Simulation summary

Compound, Symmetry, Functional, Mean atomic volume [Å3/atom]
BaO2Cl, "P-4m2, No. 115", r2SCAN, 23
Rh2SbTe6, "Pbca, No. 61", r2SCAN+rVV10, 26